Simulation summary

CuNiTi in No. 107 by r2SCAN → elastic stiffness C11 220 GPa, elastic stiffness C12 179 GPa, elastic stiffness C13 119 GPa, elastic stiffness C33 296 GPa, elastic stiffness C44 80.8 GPa, elastic stiffness C66 134 GPa